Calculated properties

[r²SCAN] AlGa2Pd4Ca (R-3m, no. 166): unscreened Drude plasma energy = 6.01 eV, smallest principal Drude plasma energy ħω_p = 4.95 eV, energy of the lowest plasmon mode = 12.64 eV, −ε_1/ε_2 at 633 nm = 0.81, solar absorptance α_s (opaque) = 30 %, T_vis of a 10 nm film = 42 %
[r²SCAN] Rh (Cmcm): unscreened Drude plasma energy = 5.36 eV, smallest principal Drude plasma energy ħω_p = 4.37 eV, energy of the lowest plasmon mode = 9.30 eV, −ε_1/ε_2 at 633 nm = 0.79, solar absorptance α_s (opaque) = 20 %, T_vis of a 10 nm film = 9 %; vs measured: Rh (Fm-3m): plasma energy 5.19 eV (from infrared Drude fit, optical)
[r²SCAN] TmCoGa5 (P4/mmm): unscreened Drude plasma energy = 4.83 eV, smallest principal Drude plasma energy ħω_p = 3.73 eV, energy of the lowest plasmon mode = 15.01 eV, solar absorptance α_s (opaque) = 41 %, T_vis of a 10 nm film = 16 %, width of the hyperbolic frequency range = 0.00 eV
[r²SCAN] PdRh3La2Sb4 (P-4m2, no. 115): unscreened Drude plasma energy = 3.86 eV, smallest principal Drude plasma energy ħω_p = 2.84 eV, energy of the lowest plasmon mode = 14.87 eV, solar absorptance α_s (opaque) = 48 %, T_vis of a 10 nm film = 36 %, width of the hyperbolic frequency range = 0.00 eV
[r²SCAN] Au12PtPd3 (P4/mmm, no. 123): unscreened Drude plasma energy = 6.96 eV, energy of the lowest plasmon mode = 21.43 eV, −ε_1/ε_2 at 633 nm = 0.49, solar absorptance α_s (opaque) = 34 %, T_vis of a 10 nm film = 32 %, width of the hyperbolic frequency range = 0.00 eV
[r²SCAN] BiGaMg2 (P4/mmm, no. 123): unscreened Drude plasma energy = 7.57 eV, smallest principal Drude plasma energy ħω_p = 7.51 eV, energy of the lowest plasmon mode = 12.99 eV, −ε_1/ε_2 at 633 nm = 0.61, solar absorptance α_s (opaque) = 24 %, T_vis of a 10 nm film = 19 %
[r²SCAN] Ga2Pt4Sr3 (C2/m, no. 12): unscreened Drude plasma energy = 3.44 eV, smallest principal Drude plasma energy ħω_p = 2.46 eV, energy of the lowest plasmon mode = 11.87 eV, −ε_1/ε_2 at 633 nm = 0.02, solar absorptance α_s (opaque) = 45 %, T_vis of a 10 nm film = 33 %
[r²SCAN] CaScRh2 (P4/mmm): unscreened Drude plasma energy = 5.82 eV, smallest principal Drude plasma energy ħω_p = 5.51 eV, energy of the lowest plasmon mode = 10.62 eV, −ε_1/ε_2 at 633 nm = 0.56, solar absorptance α_s (opaque) = 38 %, T_vis of a 10 nm film = 42 %
[r²SCAN+rVV10] Bi3P (R3m, no. 160): unscreened Drude plasma energy = 1.92 eV, smallest principal Drude plasma energy ħω_p = 1.76 eV, energy of the lowest plasmon mode = 15.08 eV, −ε_1/ε_2 at 633 nm = 0.02, solar absorptance α_s (opaque) = 31 %, T_vis of a 10 nm film = 8 %
[r²SCAN] Cr3Rh (Pm-3n): unscreened Drude plasma energy = 2.22 eV, energy of the lowest plasmon mode = 10.37 eV, solar absorptance α_s (opaque) = 39 %, T_vis of a 10 nm film = 14 %, absorptive part ε_2 of the interband dielectric function averaged from 800 to 2500 nm = 55
[r²SCAN] Au4RhSc (C2/m, no. 12): unscreened Drude plasma energy = 4.08 eV, smallest principal Drude plasma energy ħω_p = 3.89 eV, solar absorptance α_s (opaque) = 41 %, T_vis of a 10 nm film = 24 %, width of the hyperbolic frequency range = 0.00 eV, absorptive part ε_2 of the interband dielectric function averaged from 800 to 2500 nm = 43
[r²SCAN] Ag2PtLa3 (Cmmm, no. 65): unscreened Drude plasma energy = 3.63 eV, smallest principal Drude plasma energy ħω_p = 3.21 eV, energy of the lowest plasmon mode = 10.99 eV, −ε_1/ε_2 at 633 nm = 0.07, solar absorptance α_s (opaque) = 41 %, T_vis of a 10 nm film = 31 %